DFT results

rhombohedral YC (space group R-3m) | HSE03 | calculated band gap 0.00 eV
MgGaAlSe3Te (space group P1) | PBEsol | shear modulus (Hill average) 17.78 GPa | Young's modulus (Hill average) 45.40 GPa | Poisson's ratio (Hill average) 0.277 | longitudinal speed of sound in a polycrystal 3.647 km/s | transverse speed of sound in a polycrystal 2.026 km/s | elastic Debye temperature 225.1 K
rhombohedral Zn3InSnSe2 (space group R-3m), in the unit cell of Ni3InSnSe2 | r²SCAN | calculated band gap 0.00 eV
cubic Sn4BN3 (space group Pm-3m) | PET-OMAD-S (machine-learned potential) | shear modulus (Hill average) 92.12 GPa | Young's modulus (Hill average) 232.6 GPa | elastic constant C11 263.8 GPa | elastic constant C12 112.8 GPa | elastic constant C44 105.2 GPa | Poisson's ratio (Hill average) 0.262